According to DFT (r2SCAN), substitutional Se on the P site (Se_P) (3-fold site) in VNiP (P-62m, no. 189) (sublattice concentration 1/9) has a density of states within about 0.4 eV of the Fermi energy of 0.876 states/eV per atom.